Calculated properties

Calculations on the complex formed by yttrium at the aluminum position and fluorine at the oxygen position in sapphire (alumina) (most stable geometry for each charge state) with HSE06 (remark: not checked against measurements) yield a minimum eigenvalue of the elastic dipole tensor P(q = +1), electron chemical potential at the VBM (positive for a defect that expands the host) of 19.8 eV, an intermediate principal double-force moment of the defect (elastic dipole, positive = expansive), charge +1, Fermi level at the top of the valence band of 23.2 eV and a maximum eigenvalue of the elastic dipole tensor P$_{ij}$ for q = +1 and E$_{F}$ = E$_{VBM}$ (positive = expansive) of 25.8 eV.
With r2SCAN, we obtain for the complex formed by tantalum at the hafnium position and carbon at the oxygen position in baddeleyite-type hafnium oxide (most stable geometry for each charge state) (remark: not checked against measurements) a minimum eigenvalue of the elastic dipole tensor P(q = -1), electron chemical potential at the VBM (positive for a defect that expands the host) of -0.8 eV, an intermediate principal double-force moment of the defect (elastic dipole, positive = expansive), charge -1, Fermi level at the top of the valence band of 2.6 eV and a maximum eigenvalue of the elastic dipole tensor P$_{ij}$ for q = -1 and E$_{F}$ = E$_{VBM}$ (positive = expansive) of 6.1 eV.
With DD-r2SCAN, we obtain for the complex formed by zirconium at the silicon position and nitrogen at the oxygen position in quartz (silica) in P3$_{2}$21, no. 154 (most stable geometry for each charge state) (remark: the supercell may bias an open shell's anisotropy; depends on the cell's size; not checked against measurements) a minimum eigenvalue of the elastic dipole tensor P(q = +2), electron chemical potential at the VBM (positive for a defect that expands the host) of -21.0 eV, an intermediate principal double-force moment of the defect (elastic dipole, positive = expansive), charge +2, Fermi level at the top of the valence band of 3.7 eV and a maximum eigenvalue of the elastic dipole tensor P$_{ij}$ for q = +2 and E$_{F}$ = E$_{VBM}$ (positive = expansive) of 16.3 eV.